DFT results

* monoclinic Ce₂YLuO₆ in Pm: DFT-r2SCAN mean electron mass 2.03 electron masses
* cubic perovskite BaZrO₃, +1.5% strain applied along the [001] axis: DFT-PBE mean electron mass 0.50 electron masses
* InAlSb2 in Cm, +1.5% biaxial strain in the (010) plane, other dimensions held: optB88-vdW (remark: doubtful: the gap is so narrow that the bands may be inverted) mean electron mass 0.03 electron masses
* monoclinic ZnWO₄ in P2/c, +0.5% (001) biaxial strain: DFT-PBE mean electron mass 1.28 electron masses
* trigonal ordered WS₀.₇₅Se₁.₂₅ in P3m1, biaxially strained by +2% in the (0001) plane, cell otherwise fixed: GFN1-xTB (tight binding) mean electron mass 0.54 electron masses
* tetragonal LaAgTi₂O₆ in P4/mmm: DFT-PBE (remark: doubtful) mean electron mass 0.66 electron masses
* InBCO, two-dimensional crystal: DFT-PBE mean electron mass 0.52 electron masses
* tetragonal BaAl₂HfO₆ in P4/mmm: revPBE mean electron mass 0.58 electron masses
* alpha-NaOH in Cmcm, -1.5% uniaxial strain along [100], other dimensions held: DFT-PBE mean electron mass 0.50 electron masses
* Sc5InN6 in C2/m: DFT-PBEsol mean electron mass 0.25 electron masses
* tetragonal BaSnHf₂O₆ in P4/mmm, at 5 GPa: GLLB-SC mean electron mass 0.79 electron masses
* HAlO2 in Cmc21, +1.6% biaxial strain in the (010) plane, other dimensions held: PBE+D3(BJ) mean electron mass 0.42 electron masses
* orthorhombic SbTaF₈ in Cmmm: PBE+D3(BJ) (remark: doubtful) mean electron mass 1.26 electron masses
* spinel Na₂WO₄, +1.6% (001) biaxial strain: DFT-PBE mean electron mass 0.56 electron masses
* cubic K₂NaAlF₆ in Fm-3m, biaxially strained by +2% in the (111) plane, cell otherwise fixed: DFT-PBE mean electron mass 0.54 electron masses
* cubic Rb₃CsCl₃I in Pm-3m, +2% strain applied along the [110] axis: DFT (LDA) mean electron mass 0.37 electron masses
* PbSe, two-dimensional crystal, both in-plane lattice constants changed by +2.4%: DFT-PBE mean electron mass 0.14 electron masses
* forsterite (Mg2SiO4) in Pnma: DFT-PBE mean electron mass 0.40 electron masses
* alpha-PbF₂ in Pnma: DFT-PBE mean electron mass 0.88 electron masses
* monoclinic In₂GaYN₄ in Pm, at 1.5 GPa: GLLB-SC mean electron mass 0.16 electron masses
* trigonal Mg₂Cd₃Zn₃O₈ in P3m1, +1.2% strain applied along the [0001] axis: DFT (LDA) mean electron mass 0.14 electron masses
* Ag2TaNbO6 in R3, +1.5% biaxial strain in the (0001) plane: optB86b-vdW mean electron mass 0.70 electron masses
* high-temperature clinoenstatite (MgSiO₃), +1% (010) biaxial strain: DFT-PBE mean electron mass 0.41 electron masses
* tetragonal TiSiO₄ in I4₁md, at the lattice parameters of GeSiO₄: DFT-PBEsol mean electron mass 1.70 electron masses
* monoclinic AlTaO₄ in P2₁: mBJ mean electron mass 2.70 electron masses
* tetragonal Ca₄ZnO₅ in I4/mmm, -0.8% strain applied along the [001] axis: DFT-PBE mean electron mass 0.47 electron masses
* tetragonal GeO₂ in I-4m2: PBEsol+D3(BJ) mean electron mass 0.51 electron masses
* monoclinic ScGaO₃ in Cm: r²SCAN+D3(BJ) mean electron mass 0.48 electron masses
* monoclinic Sn₃GeSi₂N₈ in Pm: DFT (LDA) mean electron mass 0.27 electron masses
* orthorhombic ordered GeS₀.₅Se₀.₅ in Pmn2₁: DFT (LDA) mean electron mass 0.28 electron masses
* SbBN2 in P-3m1: DFT (LDA) (remark: doubtful) mean electron mass 0.88 electron masses
* orthorhombic Mg₂ZnHgSTe₃ in Pmm2, +1% (001) biaxial strain: DFT (LDA) mean electron mass 0.10 electron masses